Al3B5N8 (space group Imm2, #44) (external pressure of 1.5 GPa) was studied in optB88-vdW, where its average volume per atom equals 8.9 A^3/atom. Within DFT (PBE), HgCl2 (space group I-42d) is found to have a volumetric mass density of 4.099 g/cm3, an average nearest-neighbor distance ⟨d_NN⟩ of 2.552 Å, a cell length a of 6.377 Å, a lattice parameter c of 10.82 Å and an average Hg-site bond length (4 nearest neighbors) of 2.552 Å. In experiments on HgCl2 (orthorhombic, Pnma), the density is 5.6 g/cm³ (298 K). CsBa2AsCl2 (space group P-6m2, #187) was studied in DFT (PBE), where its formation energy equals -1.72 eV/atom. Within MACE-MPA-0 (machine-learned potential), Cd2SSe (space group R3m, #160) (remark: without LO-TO splitting) is found to have a maximum zone-center phonon frequency (no LO-TO splitting) of 240 cm-1. Hf2TiNiSi8 (space group Pm, #6) was studied in DFT (PBE), where its density of electronic states g(E) within roughly 0.4 eV on either side of the Fermi level equals 0.276 states/eV per atom. Within GW (G₀W₀@PBE), B2AsSb (space group P-4m2) (+2% biaxial strain in the (001) plane) is found to have a computed band-gap energy of 1.11 eV. BaTiGe (space group P4/nmm) (-0.8% biaxial strain in the (001) plane) was studied in DFT (r2SCAN), where its average volume per atom equals 32.3 A^3/atom. Within DFT (PBE), Co2Fe (space group I4/mmm) is found to have a density of electronic states g(E) within roughly 0.2 eV on either side of the Fermi level of 0.790 states/eV per atom, a ⟨v_F⟩ of 3.749 10⁵ m/s, a near-E_F spin polarization of -55.35 %, a maximum atom-resolved spin moment of 2.577 μ_B, an orientationally averaged unscreened plasma frequency of 6.247 eV and an in-plane Drude plasma frequency of 6.532 eV. SnHfSiO6 (space group P2, #3) was studied in SevenNet-l3i5 (machine-learned potential) (remark: without LO-TO splitting), where its maximum zone-center phonon frequency (no LO-TO splitting) equals 1023 cm-1. KCaWNbO6 (space group F-43m) (at 2.5 GPa) was studied in DFT (r2SCAN), where its density of electronic states g(E) within roughly 0.2 eV on either side of the Fermi level equals 0.231 states/eV per atom. Within MS2, HfZrGe2O8 (space group I-4, #82) (external pressure of 2.5 GPa) is found to have a computed band-gap energy of 4.25 eV. CdI2-type nickel dioxide (+0.75% equibiaxial strain in (0001)) was studied in PBE+D3(BJ), where its energy difference ΔE with respect to the unstrained lattice equals 1.228 meV atom⁻¹ and its ⟨σ_∥⟩ (tension positive) equals 2.836 GPa.